crystal & space group & system & theory & theoretical minimum direct energy gap [eV] & experimental value \\
\hline
lead sulfide (PbS) & Fm$\bar{3}$m, cubic & at the lattice parameters of PbSe & HSE06 & 1.165 & unstrained PbS (rocksalt, Fm-3m): smallest direct gap 0.41 eV (300 K, direct) \\